Simulation summary

According to DFT-LDA, a two-dimensional (2D) nanosheet of epsilon-GaTe (number of layers: 1) has a VBM depth below vacuum of 5.48 eV. Measurements on GaTe (C2/m) find an ionisation energy of 4.95 eV.
At the BLYP+D3 level, a two-dimensional (2D) nanosheet of SnSSe (space group P3m1) (3-layer) (remark: doubtful) shows a VBM depth below vacuum of 5.84 eV.
At the DFT-LDA level, the Sc4O3Se2S (100) surface (space group C2) (slab thickness = 8.8 Å) (remark: doubtful: the cells may differ in a second way, such as a distortion that only some of them made, so their differences needn't come from the stated change) shows a VBM depth below vacuum of 5.98 eV.
At the PBE+D3 level, the ordered In0.5Ga0.5P (11-20) surface (space group P3m1) (slab thickness = 4.0 Å) shows a VBM depth below vacuum of 5.67 eV.
According to HSE06@PBE, the B3 ZnO (110) surface (slab thickness = 8.1 Å) has a VBM depth below vacuum of 7.48 eV. Experiment gives ZnO (P63mc) an ionisation energy of 7.82 eV (photoemission threshold).
According to DFT (PBEsol), the BeHgZnTe3 (010) surface (space group Cm) (slab thickness = 4.3 Å) has a VBM depth below vacuum of 5.30 eV.
According to DFT (PBEsol), the (001) surface of Mg2ZnO3 (space group C2/m) (11.3 Å film) has a VBM depth below vacuum of 5.63 eV.
At the HSE06 hybrid DFT level, the (110) surface of zinc-blende SiGe (space group F-43m) (7.9 Å film, hydrogen-capped) shows a VBM depth below vacuum of 5.02 eV.
According to SCAN, a two-dimensional (2D) nanosheet of BN (space group P-6m2) (number of layers: 1) has a VBM depth below vacuum of 6.09 eV.
According to LAK, the CaMgTe2 (11-20) surface (space group P3m1) (slab thickness = 4.7 Å) has a VBM depth below vacuum of 5.70 eV.
According to HSE06@PBE, the (11-20) surface of Pb2SSe (space group R3m) (6.3 Å film) has a VBM depth below vacuum of 4.74 eV.
At the HSE06@PBE level, the (0001) surface of Ga2Se3 (space group P6122) (12.8 Å film) shows a VBM depth below vacuum of 6.34 eV.